Formula & Symmetry & Theory & Result \\
\hline
Sc2PtGe2 & C2/m & DFT-r2SCAN & electrons per atom (filled shells, Ge 4p) 3.2; band centre from the Fermi level (filled shells, Ge 4p) -3.58 eV \\
TlRu(SO4)2 & R-3, rhombohedral & DFT-r2SCAN & electrons per atom (filled shells, S 3p) 1.2; band centre from the valence band top (filled shells, S 3p) -8.10 eV; electrons per atom (filled shells, O 2p) 4.8; band centre from the valence band top (filled shells, O 2p) -4.91 eV \\
Sr2CoInO5 & Cmc21, orthorhombic & r2SCAN+U & electrons per atom (filled shells, Co 3d) 6.9; band centre from the valence band top (filled shells, Co 3d) -4.25 eV; electrons per atom (filled shells, In 5s) 0.6; band centre from the valence band top (filled shells, In 5s) -4.47 eV; electrons per atom (filled shells, In 5p) 0.7; band centre from the valence band top (filled shells, In 5p) -2.61 eV \\
Sr3Cu2Cd2Sb4 & P-3m1, trigonal & r2SCAN+rVV10 & electrons per atom (filled shells, Cu 3d) 9.9; band centre from the valence band top (filled shells, Cu 3d) -3.09 eV; electrons per atom (filled shells, Cd 4d) 10; band centre from the valence band top (filled shells, Cd 4d) -9.58 eV; electrons per atom (filled shells, Sb 5s) 1.8; band centre from the valence band top (filled shells, Sb 5s) -9.78 eV \\
Heusler Pd2MnAl & - & DFT-r2SCAN & electrons per atom (filled shells, Pd 4d) 9.4; band centre from the Fermi level (filled shells, Pd 4d) -3.75 eV; electrons per atom (filled shells, Mn 3d) 5.5; band centre from the Fermi level (filled shells, Mn 3d) -3.29 eV; electrons per atom (filled shells, Al 3p) 2.4; band centre from the Fermi level (filled shells, Al 3p) -3.65 eV \\
Ca2IrN2 & I4/mmm, tetragonal & DFT-r2SCAN & electrons per atom (filled shells, Ir 5d) 7.4; band centre from the Fermi level (filled shells, Ir 5d) -3.41 eV; electrons per atom (filled shells, N 2p) 4.4; band centre from the Fermi level (filled shells, N 2p) -3.78 eV \\
Sc4AuGeO & Cmcm, orthorhombic & DFT-r2SCAN & electrons per atom (filled shells, Sc 3d) 1.8; band centre from the Fermi level (filled shells, Sc 3d) -2.20 eV; electrons per atom (filled shells, Au 5d) 9.5; band centre from the Fermi level (filled shells, Au 5d) -5.18 eV; electrons per atom (filled shells, Ge 4s) 1.5; band centre from the Fermi level (filled shells, Ge 4s) -8.76 eV \\
SrPb2PuO6 & C2/m & r2SCAN+U & electrons per atom (filled shells, Pu 5f) 4.7; band centre from the valence band top (filled shells, Pu 5f) -1.87 eV; electrons per atom (filled shells, O 2p) 4.7; band centre from the valence band top (filled shells, O 2p) -2.29 eV \\
C16H12BF4FeNO2 & P-1, triclinic & r2SCAN+rVV10 & electrons per atom (filled shells, N 2p) 3.5; band centre from the valence band top (filled shells, N 2p) -5.13 eV; electrons per atom (filled shells, H 1s) 0.7; band centre from the valence band top (filled shells, H 1s) -5.82 eV; electrons per atom (filled shells, Fe 3d) 6.7; band centre from the valence band top (filled shells, Fe 3d) -1.49 eV \\
C6H4KN3O3S & P212121, orthorhombic & r2SCAN+rVV10 & electrons per atom (filled shells, K 3p) 6.0; band centre from the valence band top (filled shells, K 3p) -11.61 eV; electrons per atom (filled shells, C 2p) 2.9; band centre from the valence band top (filled shells, C 2p) -4.76 eV; electrons per atom (filled shells, O 2p) 4.9; band centre from the valence band top (filled shells, O 2p) -2.87 eV \\
Rb2SrP2O6 & C2/m, monoclinic & DFT-r2SCAN & electrons per atom (filled shells, Rb 4p) 6.0; band centre from the valence band top (filled shells, Rb 4p) -9.38 eV; electrons per atom (filled shells, P 3p) 1.5; band centre from the valence band top (filled shells, P 3p) -5.09 eV; electrons per atom (filled shells, O 2p) 5.1; band centre from the valence band top (filled shells, O 2p) -2.72 eV \\
Sc2NiIrIn4 & Amm2, orthorhombic & DFT-r2SCAN & electrons per atom (filled shells, In 5s) 1.1; band centre from the Fermi level (filled shells, In 5s) -6.21 eV; electrons per atom (filled shells, In 5p) 2.4; band centre from the Fermi level (filled shells, In 5p) -3.22 eV \\
RbKGeS3 & C2/m, monoclinic & r2SCAN+rVV10 & electrons per atom (filled shells, Rb 4p) 6.0; band centre from the valence band top (filled shells, Rb 4p) -9.82 eV; electrons per atom (filled shells, K 3p) 6.0; band centre from the valence band top (filled shells, K 3p) -12.63 eV; electrons per atom (filled shells, Ge 4s) 1.2; band centre from the valence band top (filled shells, Ge 4s) -9.53 eV \\
C10H20Cl2N4Pd & P21/c, monoclinic & r2SCAN+rVV10 & electrons per atom (filled shells, N 2p) 3.3; band centre from the valence band top (filled shells, N 2p) -4.87 eV; electrons per atom (filled shells, H 1s) 0.7; band centre from the valence band top (filled shells, H 1s) -5.80 eV; electrons per atom (filled shells, Pd 4d) 8.7; band centre from the valence band top (filled shells, Pd 4d) -1.93 eV \\
Ag4Zn3Ga & P4/mmm & DFT-r2SCAN & electrons per atom (filled shells, Ag 4d) 9.8; band centre from the Fermi level (filled shells, Ag 4d) -5.49 eV; electrons per atom (filled shells, Zn 3d) 10; band centre from the Fermi level (filled shells, Zn 3d) -7.93 eV; electrons per atom (filled shells, Ga 4s) 1.4; band centre from the Fermi level (filled shells, Ga 4s) -6.20 eV \\
TiTcGa & I4mm & DFT-r2SCAN & electrons per atom (filled shells, Ga 4p) 2.4; band centre from the valence band top (filled shells, Ga 4p) -3.11 eV \\
Fe13Zn3 & Amm2, orthorhombic & DFT-r2SCAN & electrons per atom (filled shells, Fe 3d) 6.8; band centre from the Fermi level (filled shells, Fe 3d) -2.50 eV; electrons per atom (filled shells, Zn 3d) 9.9; band centre from the Fermi level (filled shells, Zn 3d) -7.55 eV \\
InVF2 & R-3m, rhombohedral & r2SCAN+U+rVV10 & electrons per atom (filled shells, In 5s) 1.4; band centre from the Fermi level (filled shells, In 5s) -4.67 eV; electrons per atom (filled shells, In 5p) 1.6; band centre from the Fermi level (filled shells, In 5p) -2.89 eV; electrons per atom (filled shells, V 3d) 3.4; band centre from the Fermi level (filled shells, V 3d) -2.65 eV \\
Ca2Pd4ZnSb3 & P-4m2 & DFT-r2SCAN & electrons per atom (filled shells, Pd 4d) 9.4; band centre from the Fermi level (filled shells, Pd 4d) -3.43 eV; electrons per atom (filled shells, Zn 3d) 10; band centre from the Fermi level (filled shells, Zn 3d) -7.54 eV; electrons per atom (filled shells, Sb 5s) 1.6; band centre from the Fermi level (filled shells, Sb 5s) -10.01 eV \\
Ca2Au7Ga2 & C2/m & DFT-r2SCAN & electrons per atom (filled shells, Au 5d) 9.7; band centre from the Fermi level (filled shells, Au 5d) -4.79 eV; electrons per atom (filled shells, Ga 4s) 1.5; band centre from the Fermi level (filled shells, Ga 4s) -6.69 eV; electrons per atom (filled shells, Ga 4p) 2.6; band centre from the Fermi level (filled shells, Ga 4p) -3.60 eV \\
HfMn6Co6 & Immm, orthorhombic & DFT-r2SCAN & electrons per atom (filled shells, Hf 5d) 3.2; band centre from the Fermi level (filled shells, Hf 5d) -2.36 eV; electrons per atom (filled shells, Mn 3d) 5.7; band centre from the Fermi level (filled shells, Mn 3d) -2.30 eV; electrons per atom (filled shells, Co 3d) 7.8; band centre from the Fermi level (filled shells, Co 3d) -2.59 eV \\
BaNiScS3 & Cmcm & DFT-r2SCAN & electrons per atom (filled shells, Ba 5p) 6.0; band centre from the Fermi level (filled shells, Ba 5p) -13.48 eV; electrons per atom (filled shells, Ni 3d) 8.7; band centre from the Fermi level (filled shells, Ni 3d) -2.04 eV; electrons per atom (filled shells, Sc 3d) 1.7; electrons per atom (filled shells, S 3p) 5.0 \\
Gd3MnI3 & P21/m, monoclinic & r2SCAN+rVV10 & electrons per atom (filled shells, Gd 5d) 2.2; band centre from the Fermi level (filled shells, Gd 5d) -2.49 eV; electrons per atom (filled shells, Gd 4f) 7.0; band centre from the Fermi level (filled shells, Gd 4f) -6.13 eV; electrons per atom (filled shells, Mn 3d) 5.6; band centre from the Fermi level (filled shells, Mn 3d) -2.71 eV \\
Ca(AsF6)(BF4) & Pnma, orthorhombic & DFT-r2SCAN & electrons per atom (filled shells, B 2p) 0.8; band centre from the valence band top (filled shells, B 2p) -4.40 eV; electrons per atom (filled shells, As 4s) 0.6; band centre from the valence band top (filled shells, As 4s) -8.82 eV; electrons per atom (filled shells, As 4p) 0.9; band centre from the valence band top (filled shells, As 4p) -5.05 eV \\